Simulation summary

Q: What does r²SCAN give for 3R-LiTiS2?
A: The states at the Fermi level is 0.24 per eV per atom.

Task: estimate the r²SCAN result for Ce4N2S3 (C2/m).
Answer: states at the Fermi level 0.65 per eV per atom

Q: What does r²SCAN give for MnPd14Bi (P4/mmm)?
A: The states at the Fermi level is 1.04 per eV per atom.

Task: estimate the r²SCAN result for CaRhZn (Imma).
Answer: states at the Fermi level 0.47 per eV per atom

Q: What does r2SCAN+rVV10 give for Tl2AlCr2Te6 (C2/m)?
A: The states at the Fermi level is 0.32 per eV per atom.

Task: estimate the r2SCAN+U result for Cu2MnSbO4 (P-3m1).
Answer: states at the Fermi level 0.27 per eV per atom

Task: estimate the r²SCAN result for Na2IrO3 (C2/m).
Answer: states at the Fermi level 0.11 per eV per atom

Task: estimate the r²SCAN result for Pt12CuZn3 (P4/mmm).
Answer: states at the Fermi level 0.80 per eV per atom

Q: What does r2SCAN+rVV10 give for SrYSb (I4/mmm)?
A: The states at the Fermi level is 0.59 per eV per atom.

Q: What does r²SCAN give for La4Ni2Au5 (P2/m)?
A: The states at the Fermi level is 0.71 per eV per atom.

Task: estimate the r²SCAN result for YbHf2H7 (I4mm).
Answer: states at the Fermi level 0.066 per eV per atom

Task: estimate the r²SCAN result for ScNiPtGa (P-6m2).
Answer: states at the Fermi level 0.67 per eV per atom

Q: What does r²SCAN give for Ho7Co6Sn23 (P-3m1)?
A: The states at the Fermi level is 0.26 per eV per atom.

Task: estimate the r²SCAN result for Sr3Ca2Rh2 (C2/m).
Answer: states at the Fermi level 0.50 per eV per atom

Task: estimate the r²SCAN result for CaMg6Ni6 (Immm).
Answer: states at the Fermi level 0.57 per eV per atom

Q: What does r²SCAN give for Ti2V2C3 (C2/m)?
A: The states at the Fermi level is 0.36 per eV per atom.

Q: What does r²SCAN give for Pd3Ge4 (R-3m)?
A: The states at the Fermi level is 0.36 per eV per atom.

Q: What does r²SCAN give for PdCuGa2 (P4/mmm)?
A: The states at the Fermi level is 0.27 per eV per atom.

Task: estimate the r²SCAN result for ZrFeC (P-62m).
Answer: states at the Fermi level 0.36 per eV per atom

Q: What does r2SCAN+U+rVV10 give for CsAgMn2I8 (R-3)?
A: The states at the Fermi level is 0.55 per eV per atom.

Q: What does r²SCAN give for ScCoGa (P-62m)?
A: The states at the Fermi level is 0.58 per eV per atom.

Task: estimate the r²SCAN result for Ti4N (Pm-3m).
Answer: states at the Fermi level 0.64 per eV per atom

Task: estimate the r2SCAN+rVV10 result for Sn4SiAs6 (Cc).
Answer: states at the Fermi level 0.064 per eV per atom

Q: What does r²SCAN give for Pu5Ga3 (I4/mcm)?
A: The states at the Fermi level is 1.11 per eV per atom.